Simulation summary

r2SCAN predicts that Ir₂Ni₈Mo (P1̄, triclinic) has a J_s of 0.42 T and a DOS spin polarization at E_F of -33 %.

r2SCAN predicts that Ni₂CoP (Pnma, orthorhombic) has a J_s of 0.46 T and a DOS spin polarization at E_F of 1 %.